Computed values

According to DFT-r2SCAN, YPt3Al2 [P63/mmc] has a volume of 17 Å³ per atom.